Crystal  Symmetry  System  Functional  Remark  Highest phonon wavenumber at q = 0 (without LO–TO splitting) [cm-1]
NbMoS₃Se  No. 156  uniaxial [112̄0] strain of +1.5%, laterally clamped  r²SCAN+D3(BJ)  without LO-TO splitting  422
Mo2RhNi  Pmmm  -  PET-OMAD-S (machine-learned potential)  without LO-TO splitting  237
Rb₃K₃TeS₂Se₃  No. 146  [11̄00] axis strained uniaxially by +0.75%  PET-OMat-S (machine-learned potential)  without LO-TO splitting  347
LuAuO  P4/nmm  -  r2SCAN  without LO-TO splitting  572
Cd₂GeSiP₄  No. 82  -  PET-MAD-S 1.6 (machine-learned potential)  without LO-TO splitting  450
β-Bi₂Ti₄O₁₁  -  ε_biax = +2% in the (001) plane  r2SCAN  without LO-TO splitting  888
Sc5C  R-3m  -  HSE06  without LO-TO splitting  515
NiPtAl₂  No. 123  [001] axis strained uniaxially by -1.6%  GAM  without LO-TO splitting  352
WRu3Si4  R3  +2.25% shear strain between [11-20] and [1-100]  r2SCAN  without LO-TO splitting  441
ordered Rb₂Se₀.₅Te₀.₅  No. 166  -  PET-OMat-S+D3(BJ) (machine-learned potential)  without LO-TO splitting  104
Hf2Si  I4/mcm  +2.4% biaxial strain in the (001) plane  r2SCAN  without LO-TO splitting  345
CsMgSbBr₆  No. 149  -  r²SCAN+D3(BJ)  without LO-TO splitting  250